Computed values

We ran PBEsol on LaCaSeS (P4mm, tetragonal) and found that its bulk modulus is 70 GPa. We ran PET-OMat-S (machine-learned potential) on Cu$_5$Rh (Amm2, orthorhombic) and found that its bulk modulus is 158 GPa. When NbTaO$_5$ (P4/nmm, tetragonal) is calculated with MACE-MPA-0 (machine-learned potential), the bulk modulus is 94 GPa. When GaBN$_2$ (P3m1, trigonal) is calculated with MACE-MPA-0 (machine-learned potential), the bulk modulus is 197 GPa. When TiNbGa2As2 (P4mm) (on the lattice of TiNbSi2As2) is calculated with PET-OMAD-S (machine-learned potential), the bulk modulus is 157 GPa. We ran PBEsol on Al$_3$Co$_2$Ce (P6/mmm, hexagonal) and found that its bulk modulus is 127 GPa. We ran PBEsol on Pd$_6$RhCr (P4/mmm, tetragonal) (remark: not the ground state; doubtful) and found that its bulk modulus is 201 GPa. When Hf2FeIr2CoGa2 (P-4m2) is calculated with PBEsol, the bulk modulus is 213 GPa. We ran r2SCAN on CuZr$_3$As (Cmcm, orthorhombic) (remark: doubtful: it relaxed to a cell whose proportions differ from the given one's by over 8%) and found that its bulk modulus is 111 GPa. When Ag$_6$TaSb (P4/mmm, tetragonal) is calculated with r2SCAN, the bulk modulus is 107 GPa. We ran HSE06 on Ir$_2$FeW (P4/mmm, tetragonal) (in the NbFeIr$_2$ lattice) (remark: doubtful) and found that its bulk modulus is 256 GPa. We ran PBEsol on PtRh$_2$Y$_3$ (P4/mmm, tetragonal) and found that its bulk modulus is 122 GPa. We ran PBEsol on Re$_3$Si (Fm$\bar{3}$m, cubic) and found that its bulk modulus is 335 GPa. We ran HSE06 on Cu$_3$Pt$_2$Ir (Pmmm, orthorhombic) and found that its bulk modulus is 209 GPa. When SnPbMgS$_3$ (P3m1, trigonal) is calculated with MACE-MPA-0 (machine-learned potential), the bulk modulus is 56 GPa. We ran r2SCAN on Rb2CdSnTe4 (I-42m) and found that its bulk modulus is 17 GPa.